Computed values

Q: What does PBEsol give for MgHg6Se6Te (R3m)?
A: The formation energy is -0.30 eV per atom.

Task: estimate the r2SCAN result for CsRbKSb (F-43m).
Answer: formation energy -0.55 eV per atom

Task: estimate the rMS-RPBEl result for BaSrIn2 (P4/mmm).
Answer: formation energy -0.44 eV per atom

Q: What does PBEsol give for NaBaAs (P-6m2)?
A: The formation energy is -0.72 eV per atom.

Task: estimate the optB88-vdW result for Ag3VSe4 (P-43m).
Answer: formation energy -0.26 eV per atom

Task: estimate the vdW-DF3-opt2 result for BeAg2I4 (I-42m).
Answer: formation energy -0.62 eV per atom

Task: estimate the r2SCAN result for Co2Al3 (I4/mmm).
Answer: formation energy -0.47 eV per atom

Task: estimate the MACE-MPA-0+D3(BJ) (machine-learned potential) result for PbSbO2I (Cmcm).
Answer: formation energy -1.37 eV per atom

Task: estimate the r2SCAN result for MgHgZnCdTe4 (Cm).
Answer: formation energy -0.58 eV per atom

Task: estimate the PBEsol result for Sr2ScAgO4 (P4/mmm).
Answer: formation energy -2.53 eV per atom

Task: estimate the HSE06 result for Mg4SnSSe4 (R3m).
Answer: formation energy -1.19 eV per atom

Task: estimate the LDA result for Mo3Rh2Cu3 (Amm2) (remark: doubtful: it includes the strain energy of another functional's geometry).
Answer: formation energy 0.18 eV per atom

Q: What does mBEEF give for Pb2GeSSe2 (Imm2)?
A: The formation energy is -0.35 eV per atom.

Q: What does HSE06 give for LuPt2Si2 (I4/mmm)?
A: The formation energy is -1.10 eV per atom.

Task: estimate the r2SCAN result for WAlO4 (P21/c).
Answer: formation energy -2.59 eV per atom

Task: estimate the PET-OMAD-S (machine-learned potential) result for ScAlN2 (Pmmn).
Answer: formation energy -1.66 eV per atom

Task: estimate the OFR2 result for Sc5Ga3N8 (Pmmm).
Answer: formation energy -1.38 eV per atom

Task: estimate the LDA result for InGaSTe (P-3m1).
Answer: formation energy -0.39 eV per atom

Task: estimate the SevenNet-0 (machine-learned potential) result for AgHg2GaO4 (I-42m).
Answer: formation energy -0.71 eV per atom

Task: estimate the optB88-vdW result for Cd5HgO6 (C2/m) (remark: doubtful: it includes the strain energy of another functional's geometry).
Answer: formation energy -1.08 eV per atom

Q: What does r2SCAN+rVV10 give for Rb2CrCl4 (I4/mmm)?
A: The formation energy is -1.98 eV per atom.

Task: estimate the RPA@r2SCAN result for TiRh (Cmmm).
Answer: formation energy -0.76 eV per atom
As measured, TiRh (phase not stated) has a formation enthalpy of -143 kJ/mol (calorimetry at 1400 K, high-temperature mixing calorimetry).

Q: What does PET-OMat-S (machine-learned potential) give for Y2Pd4SnSi3 (Amm2)?
A: The formation energy is -0.86 eV per atom.

Task: estimate the LAK result for NiAl4Sn (P4/mmm).
Answer: formation energy -0.07 eV per atom

Q: What does WC give for Zr2Ti2PbSb (I4mm) (remark: doubtful: it includes the strain energy of another functional's geometry)?
A: The formation energy is -0.46 eV per atom.

Task: estimate the LDA result for HfZr2SeS5 (Cm) (remark: doubtful: it includes the strain energy of another functional's geometry).
Answer: formation energy -1.63 eV per atom

Task: estimate the r2SCAN+SOC result for Al7P4Sb2As (P1).
Answer: formation energy -0.56 eV per atom

Q: What does MS-B86bl give for RhPt5 (C2/m) (remark: doubtful: it includes the strain energy of another functional's geometry)?
A: The formation energy is -0.01 eV per atom.

Task: estimate the optPBE-vdW result for Cs2SrPb2Se4 (C2/m).
Answer: formation energy -1.16 eV per atom

Task: estimate the PET-MAD-S 1.6 (machine-learned potential) result for TaSiP (P4/nmm).
Answer: formation energy -0.68 eV per atom

Q: What does r2SCAN+rVV10 give for Sr2LaRu3O9 (P-3m1) (remark: doubtful: it includes the strain energy of another functional's geometry)?
A: The formation energy is -2.19 eV per atom.

Task: estimate the MS2 result for Ca2Zn2Al (Immm) (remark: doubtful: it includes the strain energy of another functional's geometry).
Answer: formation energy -0.25 eV per atom